Computed values

According to rev-vdW-DF2, a freestanding sheet of WTe$_{2}$ (two stacked monolayers, same orientation, tellurium over hollow sites) has an interlayer binding energy E$_{b}$ of the two sheets of 0.334 J m-2.

According to DFT (LDA), ZrHfSeTe$_{3}$ (P3m1, trigonal) (superlattice, 2/2 stacking) has a density of states within about 0.4 eV of the Fermi energy of 0.297 states/eV per atom.

At the DFT-PBEsol level, PbSnSSe (P3m1, trigonal) (superlattice, 2/2 stacking) shows an atomic volume of 26.8 Å^3/atom.

According to HSE03, a sheet of WSeTe (two layers, turned 180°, Se over a hollow) (remark: doubtful) has an EA of 3.23 eV.